We ran r²SCAN on the perovskite RhTbO$_{3}$(010) surface (terminated by half a layer of Rh, with O beneath) and found that its perpendicular relaxation of the outermost rhodium atoms away from the slab's central plane is -0.24 angstrom.
When the orthorhombic Au$_{4}$CeSi$_{2}$(110) surface (#65) (terminated by half a layer of Ce, with Au beneath) is calculated with r²SCAN, the perpendicular relaxation of the outermost cerium atoms away from the slab's central plane is -0.24 angstrom.
We ran r²SCAN on the (010) surface of HgZn2S3 (Fdd2) (ending in HgZnS2 over S) and found that its perpendicular relaxation of the outermost mercury atoms away from the slab's central plane is -0.36 angstrom and its perpendicular relaxation of the outermost zinc atoms away from the slab's central plane is -0.54 angstrom.
When the norsethite BaMgC$_{2}$O$_{6}$(0001) surface (#166) (terminated by half a layer of Ba, with CO$_{3}$ beneath) is calculated with r²SCAN, the perpendicular relaxation of the outermost barium atoms away from the slab's central plane is -0.54 angstrom.
We ran r²SCAN on the (0001) surface of Ba3Rh(CN)3 (P63/m) (ending in Ba3Rh(CN)3 over Ba3Rh(CN)3) and found that its perpendicular relaxation of the outermost barium atoms away from the slab's central plane is -0.07 angstrom, its perpendicular relaxation of the outermost rhodium atoms away from the slab's central plane is -0.20 angstrom, its perpendicular relaxation of the outermost carbon atoms away from the slab's central plane is 0.00 angstrom and its perpendicular relaxation of the outermost nitrogen atoms away from the slab's central plane is -0.01 angstrom.
When the triclinic C$_{12}$H$_{12}$BN$_{8}$Tl(100) surface (#2) (Tl-terminated, with H beneath) is calculated with r²SCAN+rVV10, the perpendicular relaxation of the outermost thallium atoms away from the slab's central plane is 0.58 angstrom.
When the cubic V$_{2}$TiO$_{4}$(100) surface (#227) (terminated by half a layer of V$_{2}$O$_{4}$, with Ti beneath) is calculated with r²SCAN+U, the perpendicular relaxation of the outermost vanadium atoms away from the slab's central plane is -0.23 angstrom.
When the rock-salt LaP(110) surface (#225) (terminated by half a layer of LaP, with LaP beneath) is calculated with r²SCAN+rVV10, the perpendicular relaxation of the outermost lanthanum atoms away from the slab's central plane is -0.22 angstrom and the perpendicular relaxation of the outermost phosphorus atoms away from the slab's central plane is -0.18 angstrom.
When the monoclinic TiLi$_{2}$O$_{3}$(13-3) surface (TiLi2O3-terminated, with TiLi2O3 beneath) is calculated with r²SCAN, the perpendicular relaxation of the outermost titanium atoms away from the slab's central plane is -0.13 angstrom.
When the (110) surface of fluorite-type CoSi2 (Fm-3m) (ending in half a plane of CoSi2 over CoSi2) is calculated with r²SCAN, the perpendicular relaxation of the outermost silicon atoms away from the slab's central plane is -0.14 angstrom and the perpendicular relaxation of the outermost cobalt atoms away from the slab's central plane is -0.01 angstrom.
When the β-MoO$_{3}$(110) surface (terminated by 2 O, with Mo$_{2}$O$_{3}$ beneath) is calculated with r²SCAN, the perpendicular relaxation of the outermost oxygen atoms away from the slab's central plane is 0.15 angstrom.
We ran r²SCAN on the (101) surface of Nb4CrSi3 (I4/mcm) (ending in Nb over Si) and found that its perpendicular relaxation of the outermost niobium atoms away from the slab's central plane is -0.32 angstrom.
We ran r²SCAN on the orthorhombic Al$_{2}$NiHo(001) surface (#63) (Al-terminated, with HoNi beneath) and found that its perpendicular relaxation of the outermost aluminum atoms away from the slab's central plane is -0.11 angstrom.
When the tetragonal ZnAg$_{2}$Sr$_{5}$(001) surface (#140) (terminated by half a layer of Zn, with 2 Sr beneath) is calculated with r²SCAN, the perpendicular relaxation of the outermost zinc atoms away from the slab's central plane is -0.79 angstrom.
We ran r²SCAN+rVV10 on the monoclinic Ba$_{2}$P$_{7}$Br(100) surface (#11) (Br-terminated, with Ba and 2 P beneath) and found that its perpendicular relaxation of the outermost bromine atoms away from the slab's central plane is -0.20 angstrom.
We ran r²SCAN+U on the triclinic Co$_{3}$Cr$_{4}$P$_{6}$O$_{24}$(001) surface (#2) (O-terminated, with Cr, O and P beneath) and found that its perpendicular relaxation of the outermost oxygen atoms away from the slab's central plane is -0.03 angstrom.
When the tetragonal Be$_{12}$Mo(110) surface (#139) (terminated by half a layer of Be, with 2 Be and 2 Be beneath) is calculated with r²SCAN, the perpendicular relaxation of the outermost beryllium atoms away from the slab's central plane is -0.08 angstrom.
When the (101) face of CaBe2Ge2-type HoIr2Si2 (terminated by a half layer of Ho over IrSi) is calculated with r²SCAN, the perpendicular relaxation of the outermost holmium atoms away from the slab's central plane is -0.35 angstrom.
When the (013) surface of CrAl2 (Pnma) (ending in CrAl2 over CrAl2) is calculated with r²SCAN, the perpendicular relaxation of the outermost aluminum atoms away from the slab's central plane is 0.04 angstrom and the perpendicular relaxation of the outermost chromium atoms away from the slab's central plane is -0.08 angstrom.
When the orthorhombic PdHoAs(100) surface (#62) (Ho-terminated, with Pd beneath) is calculated with r²SCAN, the perpendicular relaxation of the outermost holmium atoms away from the slab's central plane is -0.23 angstrom.
We ran r²SCAN+rVV10 on the (112) surface of tetragonal CsAuI3 perovskite (I4/mmm) (ending in I over I and Cs2Au2I2) and found that its perpendicular relaxation of the outermost iodine atoms away from the slab's central plane is -0.13 angstrom.
When the orthorhombic GaNiEr(001) surface (#62) (Er-terminated, with Ni beneath) is calculated with r²SCAN, the perpendicular relaxation of the outermost erbium atoms away from the slab's central plane is -0.18 angstrom.
We ran r²SCAN on the orthorhombic PtNbB(010) surface (#63) (Pt-terminated, with Nb beneath) and found that its perpendicular relaxation of the outermost platinum atoms away from the slab's central plane is 0.00 angstrom.
When the (100) surface of LaAgAs2 (Pbcm) (ending in LaAs over Ag) is calculated with r²SCAN, the perpendicular relaxation of the outermost arsenic atoms away from the slab's central plane is -0.14 angstrom and the perpendicular relaxation of the outermost lanthanum atoms away from the slab's central plane is -0.35 angstrom.
When the tetragonal Ba$_{4}$RbSb$_{3}$O(101) surface (#140) (terminated by half a layer of RbBa$_{2}$, with Sb beneath) is calculated with r²SCAN+rVV10, the perpendicular relaxation of the outermost rubidium atoms away from the slab's central plane is 0.04 angstrom and the perpendicular relaxation of the outermost barium atoms away from the slab's central plane is -0.30 angstrom.
We ran r²SCAN on the monoclinic Ni$_{2}$Fe(100) surface (#12) (FeNi-terminated, with 2 Ni beneath) and found that its perpendicular relaxation of the outermost iron atoms away from the slab's central plane is -0.09 angstrom and its perpendicular relaxation of the outermost nickel atoms away from the slab's central plane is -0.14 angstrom.
We ran r²SCAN+rVV10 on the triclinic PdAs$_{2}$F$_{12}$(01-1) surface (#2) (F-terminated, with F and F beneath) and found that its perpendicular relaxation of the outermost fluorine atoms away from the slab's central plane is -0.75 angstrom.
When the tetragonal Mn$_{2}$ZnF$_{6}$(001) surface (#136) (terminated by half a layer of ZnF$_{2}$, with MnF$_{2}$ beneath) is calculated with r²SCAN+U, the perpendicular relaxation of the outermost zinc atoms away from the slab's central plane is -0.31 angstrom and the perpendicular relaxation of the outermost fluorine atoms away from the slab's central plane is -0.05 angstrom.
When the orthorhombic MoThB$_{4}$(010) surface (#65) (Th-terminated, with 2 B beneath) is calculated with r²SCAN, the perpendicular relaxation of the outermost thorium atoms away from the slab's central plane is 0.01 angstrom.
When the tetragonal Cu$_{4}$SrSbP$_{2}$(100) surface (#123) (terminated by half a layer of Cu$_{2}$P$_{2}$, with SrCu$_{2}$Sb beneath) is calculated with r²SCAN, the perpendicular relaxation of the outermost copper atoms away from the slab's central plane is -0.38 angstrom and the perpendicular relaxation of the outermost phosphorus atoms away from the slab's central plane is -0.19 angstrom.
When the tetragonal Pd$_{3}$Co(100) surface (#123) (terminated by half a layer of CoPd, with 2 Pd beneath) is calculated with r²SCAN, the perpendicular relaxation of the outermost cobalt atoms away from the slab's central plane is -0.33 angstrom and the perpendicular relaxation of the outermost palladium atoms away from the slab's central plane is -0.13 angstrom.
When the (0001) surface of shandite Rh3Sn2S2 (R-3m) (ending in half a plane of Sn over S) is calculated with r²SCAN, the perpendicular relaxation of the outermost tin atoms away from the slab's central plane is -0.02 angstrom.